DFT results

Calculations on the Ge_Cd defect in Cd3BeS4 (I-42m, No. 121) with the study of a defect (r2SCAN, against HSE06's band edges) yield a defect's formation energy in mid-gap, under the growth that favours it of 1.04 eV and a defect's formation energy in mid-gap on its cheapest site, under the growth that favours it of 0.76 eV.
With the study of a defect (r2SCAN+rVV10, against HSE06's band edges), we obtain for the As_Se defect in ordered AgInSe1.5S0.5 (C2, No. 5) a defect's formation energy in mid-gap, under the growth that favours it of 1.17 eV.
Calculations on the Bi_Ge defect in Ag6GeO4(SO4) (I41/amd, No. 141) with the study of a defect (r2SCAN, against HSE06's band edges) yield a defect's formation energy in mid-gap, under the growth that favours it of 2.44 eV and a defect's formation energy in mid-gap on its cheapest site, under the growth that favours it of 2.44 eV.
Calculations on the Zn_i defect in Ag3SbS4 (Pmn21, No. 31) with the study of a defect (r2SCAN, against HSE06's band edges) yield a defect's formation energy in mid-gap, under the growth that favours it of 1.76 eV and an interstitial's formation energy in mid-gap, from its element of -0.20 eV.
Calculations on the Ti_Cu defect in Cu2HgGeSeS3 (Cm, No. 8) with the study of a defect (r2SCAN, against HSE06's band edges) yield a defect's formation energy in mid-gap, under the growth that favours it of 1.69 eV.
With the study of a defect (r2SCAN, against HSE06's band edges), we obtain for the Pt_Si defect in 4H-silicon carbide (P63mc, No. 186) a defect's formation energy in mid-gap, under the growth that favours it of 5.63 eV and a defect's formation energy in mid-gap on its cheapest site, under the growth that favours it of 5.63 eV.
With the study of a defect (r2SCAN, against HSE06's band edges), we obtain for the Ni_i defect in MgIn2N2 (R-3m, No. 166) a defect's formation energy in mid-gap, under the growth that favours it of 2.16 eV and an interstitial's formation energy in mid-gap, from its element of 1.55 eV.
With the study of a defect (r2SCAN, against HSE06's band edges), we obtain for interstitial H in PtGe64 (R-3m) a defect's formation energy in mid-gap, under the growth that favours it of 1.35 eV.
Calculations on the Cu_i defect in Fe3Al2Si3 (P-1, No. 2) with the study of a defect (r2SCAN, against HSE06's band edges) yield a defect's formation energy in mid-gap, under the growth that favours it of 2.08 eV and an interstitial's formation energy in mid-gap, from its element of 1.86 eV.
With the study of a defect (r2SCAN+rVV10, against HSE06's band edges, with one trapped carrier's self-interaction removed), we obtain for the Bi_Te defect in ordered Cd0.875Zn0.125Te (F-43m, No. 216) a defect's formation energy in mid-gap, under the growth that favours it of 0.89 eV and a defect's formation energy in mid-gap on its cheapest site, under the growth that favours it of 0.89 eV.
With the study of a defect (r2SCAN+rVV10, against HSE06's band edges), we obtain for the Ag_i defect in β-arsenic(III) telluride (R-3m, No. 166) a defect's formation energy in mid-gap, under the growth that favours it of 0.63 eV and an interstitial's formation energy in mid-gap, from its element of 0.50 eV.
With the study of a defect (r2SCAN+rVV10, against HSE06's band edges), we obtain for the Fe_i defect in BaBi2O4 (C2/m, No. 12) a defect's formation energy in mid-gap, under the growth that favours it of 1.77 eV and an interstitial's formation energy in mid-gap, from its element of 0.61 eV.
Calculations on the Pd_Ga defect in delta-gallium(II) selenide with the study of a defect (r2SCAN+rVV10, against HSE06's band edges) yield a defect's formation energy in mid-gap, under the growth that favours it of 1.65 eV.
Calculations on interstitial Co in Y2MoO6 (C2/c) with the study of a defect (r2SCAN, against HSE06's band edges) yield a defect's formation energy in mid-gap, under the growth that favours it of 0.35 eV and an interstitial's formation energy in mid-gap, from its element of 0.35 eV.
Calculations on the H_i defect in Ga2Al4O9 (P-3c1, No. 165) with the study of a defect (r2SCAN, against HSE06's band edges) yield a defect's formation energy in mid-gap, under the growth that favours it of 1.55 eV.
With the study of a defect (r2SCAN, against HSE06's band edges), we obtain for the Mg_Al defect in ordered In0.25Al0.75As (P-43m, No. 215) a defect's formation energy in mid-gap, under the growth that favours it of 0.16 eV.
Calculations on the H_i defect in SrZn2O3 (Immm, No. 71) with the study of a defect (r2SCAN, against HSE06's band edges) yield a defect's formation energy in mid-gap, under the growth that favours it of 0.33 eV.
With the study of a defect (r2SCAN, against HSE06's band edges, with one trapped carrier's self-interaction removed), we obtain for the Na_Mg defect in ordered Mg0.5Cd0.5GeP2 (I-4, No. 82) a defect's formation energy in mid-gap, under the growth that favours it of 1.10 eV and a defect's formation energy in mid-gap on its cheapest site, under the growth that favours it of 1.10 eV.
Calculations on the As_Se defect in Cu2CdGeSe2S2 (C2, No. 5) with the study of a defect (r2SCAN, against HSE06's band edges) yield a defect's formation energy in mid-gap, under the growth that favours it of 1.04 eV.
Calculations on the H_i defect in YZrO3 (C2, No. 5) with the study of a defect (r2SCAN, against HSE06's band edges) yield a defect's formation energy in mid-gap, under the growth that favours it of -0.25 eV.
With the study of a defect (r2SCAN, against HSE06's band edges), we obtain for the Ga_Si defect in ordered Mg0.5Zn0.5SiAs2 (I-4, No. 82) a defect's formation energy in mid-gap, under the growth that favours it of 0.18 eV.
Calculations on the Sb_Si defect in monoclinic Cu2SiS3 with the study of a defect (r2SCAN, against HSE06's band edges) yield a defect's formation energy in mid-gap, under the growth that favours it of 2.03 eV.
With the study of a defect (r2SCAN, against HSE06's band edges), we obtain for the Zn_i defect in ordered Sr0.75Ca0.25O (Pm-3m, No. 221) a defect's formation energy in mid-gap, under the growth that favours it of 2.61 eV and an interstitial's formation energy in mid-gap, from its element of 2.58 eV.
With the study of a defect (r2SCAN, against HSE06's band edges), we obtain for Ce on Ta's site in M'-YTaO4 (P2/c) a defect's formation energy in mid-gap, under the growth that favours it of 0.58 eV.
With the study of a defect (r2SCAN, against HSE06's band edges, with one trapped carrier's self-interaction removed), we obtain for the Sc_Zr defect in ordered PbZr0.625Ti0.375O3 (Pm, No. 6) a defect's formation energy in mid-gap, under the growth that favours it of -0.26 eV.
With the study of a defect (r2SCAN+rVV10, against HSE06's band edges), we obtain for the O_i defect in CdSb2 (I4122, No. 98) a defect's formation energy in mid-gap, under the growth that favours it of 0.89 eV and an interstitial's formation energy in mid-gap, from its element of -1.60 eV.
With the study of a defect (r2SCAN, against HSE06's band edges), we obtain for Pd on V's site in BaV8O21 (P-1) a defect's formation energy in mid-gap, under the growth that favours it of 2.62 eV.
With the study of a defect (r2SCAN, against HSE06's band edges), we obtain for Mg on Bi's site in Ba2Bi2O5 (P21/c) a defect's formation energy in mid-gap, under the growth that favours it of 1.10 eV.
Calculations on the V_S defect in AgPtSbS2 (Cmc21, No. 36) with the study of a defect (r2SCAN, against HSE06's band edges) yield a defect's formation energy in mid-gap, under the growth that favours it of 1.12 eV.
With the study of a defect (r2SCAN, against HSE06's band edges), we obtain for Zn on Ag's site in Ca2AgTaO6 (P21/m) a defect's formation energy in mid-gap, under the growth that favours it of 0.97 eV.
Calculations on Ta on Pt's site in PtN2 (Pa-3) with the study of a defect (r2SCAN, against HSE06's band edges) yield a defect's formation energy in mid-gap, under the growth that favours it of 3.50 eV.
With the study of a defect (r2SCAN, against HSE06's band edges, with one trapped carrier's self-interaction removed), we obtain for the Li_i defect in ordered Hf0.5Ti0.5O2 (P21212, No. 18) a defect's formation energy in mid-gap, under the growth that favours it of -1.17 eV and an interstitial's formation energy in mid-gap, from its element of -2.92 eV.